Q: What does GGA-PBEsol give for a neutral Al vacancy defect (site 3 of 5) in NiCuAl₅ in #160 (28 atoms/cell)?
A: The mean outward shift of the defect site's first shell of neighbours is -0.021 Å and the largest shift of a host atom is 0.053 Å.

Task: estimate the GGA-PBEsol result for a neutral C-on-N antisite in Hf2Zr2C3N in R3m (32-atom cell).
Answer: mean outward shift of the defect site's first shell of neighbours -0.011 Å and largest shift of a host atom 0.021 Å

Q: What does DFT-LDA give for neutral antisite Ni on the Ag sublattice in RuNi₂AgAl₄ in #123 (32 atoms/cell)?
A: The mean outward shift of the defect site's first shell of neighbours is -0.107 Å and the largest shift of a host atom is 0.107 Å.

Task: estimate the r²SCAN result for a neutral Te-on-Zn antisite in Hg3ZnSe2Te2 in P1 (32-atom cell).
Answer: mean outward shift of the defect site's first shell of neighbours 0.252 Å and largest shift of a host atom 0.673 Å

Q: What does GGA-PBE give for a neutral Si vacancy defect in sinoite (disilicon dinitride oxide) (30 atoms/cell)?
A: The mean outward shift of the defect site's first shell of neighbours is 0.130 Å and the largest shift of a host atom is 0.298 Å.

Q: What does r²SCAN give for a neutral Al vacancy defect (next to 2 As and 2 P) in GaAl₂PAs₂ in #8 (36 atoms/cell)?
A: The mean outward shift of the defect site's first shell of neighbours is -0.037 Å and the largest shift of a host atom is 0.123 Å.

Task: estimate the GGA-PBE result for a neutral Co vacancy defect (4-fold site) in Co₃O₄ (tricobalt tetraoxide) in #141 (28 atoms/cell) (remark: doubtful: the cells may be in different spin or electronic states, so their differences needn't come from the stated change).
Answer: mean outward shift of the defect site's first shell of neighbours 0.096 Å and largest shift of a host atom 0.096 Å

Q: What does GGA-PBE give for neutral antisite Si on the Ge sublattice (site 7 of 10) in ordered Ge₀.₆₂₅Si₀.₃₇₅ in #1 (32 atoms/cell)?
A: The mean outward shift of the defect site's first shell of neighbours is -0.039 Å and the largest shift of a host atom is 0.050 Å.

Task: estimate the r²SCAN result for a neutral N vacancy (next to 3 Si) in Zr3Si3N8 in R3 (28-atom cell).
Answer: mean outward shift of the defect site's first shell of neighbours 0.056 Å and largest shift of a host atom 0.159 Å

Q: What does GGA-PBEsol give for neutral antisite Ti on the Al sublattice (site 1 of 2) in TaTiAl₆ in #187 (24 atoms/cell)?
A: The mean outward shift of the defect site's first shell of neighbours is -0.005 Å and the largest shift of a host atom is 0.113 Å.

Q: What does r²SCAN give for a neutral O vacancy defect in KTaO₃ (potassium tantalum oxide) in #221 (40 atoms/cell)?
A: The mean outward shift of the defect site's first shell of neighbours is 0.066 Å and the largest shift of a host atom is 0.066 Å.

Q: What does GGA-PBEsol give for a neutral In vacancy in Li2IrIn in F-43m (32-atom cell)?
A: The mean outward shift of the defect site's first shell of neighbours is -0.350 Å and the largest shift of a host atom is 0.802 Å.

Task: estimate the PBE+D3(BJ) result for a neutral Ta vacancy (next to 6 Se) in Ta2Se3S in P3m1 (24-atom cell).
Answer: mean outward shift of the defect site's first shell of neighbours -0.113 Å and largest shift of a host atom 0.128 Å

Task: estimate the PBE+D3(BJ) result for a neutral Se vacancy (site 1 of 2) in In4TeSe2S in P3m1 (32-atom cell).
Answer: mean outward shift of the defect site's first shell of neighbours -0.264 Å and largest shift of a host atom 0.267 Å

Task: estimate the GGA-PBE result for a neutral Sn vacancy defect in PbSnSeTe in #160 (28 atoms/cell).
Answer: mean outward shift of the defect site's first shell of neighbours 0.060 Å and largest shift of a host atom 0.165 Å

Task: estimate the r²SCAN result for a neutral Si vacancy (site 2 of 2) in SnSi3O8 in C2/m (48-atom cell).
Answer: mean outward shift of the defect site's first shell of neighbours 0.112 Å and largest shift of a host atom 0.242 Å

Q: What does r²SCAN+D3(BJ) give for neutral antisite S on the W sublattice in 2H-tungsten disulphide in #194 (24 atoms/cell)?
A: The mean outward shift of the defect site's first shell of neighbours is 0.022 Å and the largest shift of a host atom is 0.069 Å.

Q: What does r²SCAN give for a neutral Ga vacancy defect (site 1 of 2) in ScInGa₂O₆ in #146 (40 atoms/cell)?
A: The mean outward shift of the defect site's first shell of neighbours is 0.223 Å and the largest shift of a host atom is 0.320 Å.

Q: What does r²SCAN give for neutral antisite Ge on the Si sublattice (next to 1 Ge, 2 Si and 1 Sn) in Sn₃Si₈Ge in #157 (36 atoms/cell)?
A: The mean outward shift of the defect site's first shell of neighbours is 0.037 Å and the largest shift of a host atom is 0.040 Å.

Task: estimate the GGA-PBE result for neutral antisite Pt on the Co sublattice in RhCoPtAl₃ in #99 (24 atoms/cell).
Answer: mean outward shift of the defect site's first shell of neighbours 0.077 Å and largest shift of a host atom 0.079 Å

Q: What does r²SCAN give for a neutral Ge vacancy defect in Si₄GeC₃ in #215 (64 atoms/cell)?
A: The mean outward shift of the defect site's first shell of neighbours is -0.071 Å and the largest shift of a host atom is 0.071 Å.

Task: estimate the GGA-PBEsol result for a neutral Si vacancy defect (site 2 of 2) in ordered Ge₀.₂₅Si₀.₇₅O₂ in #10 (48 atoms/cell).
Answer: mean outward shift of the defect site's first shell of neighbours 0.133 Å and largest shift of a host atom 0.168 Å

Task: estimate the r²SCAN result for a neutral Ta vacancy (next to 10 Al and 2 Ta) in Ta3Al5 in Pmmm (32-atom cell).
Answer: mean outward shift of the defect site's first shell of neighbours -0.038 Å and largest shift of a host atom 0.112 Å

Q: What does GGA-PBEsol give for a neutral Ga vacancy defect in zinc-blende gallium antimonide (32 atoms/cell)?
A: The mean outward shift of the defect site's first shell of neighbours is -0.404 Å and the largest shift of a host atom is 0.404 Å.